First-principles data

Compound & Space group & System & Theory & Remark & Result \\
\hline
Ca₂Rh₃Co₂B₄ & Fmmm & - & SevenNet-0 (machine-learned potential) & - & minimum optical phonon frequency ω_min at the Γ point (imaginary modes negative) 80.03 cm-1 \\
InAl₅As₃P₃ & P3m1 & (0001)-plane biaxial strain: -2% & hybrid DFT (HSE06) & - & mean atomic volume 21.9 Å³ per atom \\
HfZr₂Ag & P4/mmm & - & DFT (PBEsol) & - & C13 96.53 GPa; C33 149.4 GPa; C44 73.86 GPa; ħω_p (directional average) 3.486 eV; ħω_p,ab 3.742 eV; direction-averaged ρλ 16.33 10⁻¹⁶ Ω m² \\
MgRh3B & Pm-3m & - & vdW-DF3-opt1 & - & bulk modulus K 194 GPa \\
NaICl₂ & C2/c & (001)-plane biaxial strain: -1% & DFT (r2SCAN) & - & ΔE vs. the undeformed cell 0.405 meV atom⁻¹; average in-plane stress (tensile positive) -0.218 GPa \\
WTi₃Si₃Ge & Pm & - & DFT (PBEsol) & without LO-TO splitting & highest-frequency Γ mode without LO–TO splitting 422 cm-1 \\
Cd3ZnTe4 & R3m & - & Stillinger-Weber (force field) & - & mean atomic volume 32.4 Å³ per atom \\
TiNi₃Zn₂ & P4/mmm & - & DFT (PBEsol) & - & ρ0λ along c 11.30 10⁻¹⁶ Ω m² \\